Simulation summary

r2SCAN+SOC run on Sr2Pt2InSi in P4mm finished: volume = 25.1 Å³/atom